Task: estimate the DFT (r2SCAN) result for CHfN2Zr2 in No. 164.
Answer: C33 440.7 GPa, C44 185.4 GPa, orientationally averaged unscreened plasma frequency 6.418 eV, basal-plane Drude plasma energy ħω_p 6.766 eV, intraband plasma frequency ωp (E ∥ c) 5.655 eV and bulk resistivity × MFP, directional mean 10.33 10⁻¹⁶ Ω m²

Task: estimate the DFT (PBEsol) result for MgHgSe2 in R3m.
Answer: C33 72.03 GPa, C44 12.27 GPa, ν (Hill average) 0.367, longitudinal sound velocity vl (polycrystalline) 3.432 km s⁻¹, transverse wave speed cT in a polycrystalline solid 1.575 km s⁻¹ and Debye temperature from elastic constants 175.0 K